Crystal  Space group  Case  Theory  Result
Al2O3  Cm, No. 8  -  r2SCAN  lattice constant a 5.510 Å; lattice constant b 9.676 Å; lattice constant c 4.928 Å
Ag5Al  P-62m  (10-10) surface, 4.3 Å film  HSE06  calculated band gap 0.0 eV
YScNb2O8  I-4, No. 82  -  PBEsol  formation energy -3.2 eV/atom
Pb3Se2S  Cmcm, No. 63  -  r2SCAN  shear modulus (Hill average) 24.72 GPa; Young's modulus (Hill average) 63.98 GPa; energy of mixing from PbS and PbSe in the P63/mmc structure 5.016 meV/atom; Poisson's ratio (Hill average) 0.294; longitudinal speed of sound in a polycrystal 3.303 km/s; transverse speed of sound in a polycrystal 1.783 km/s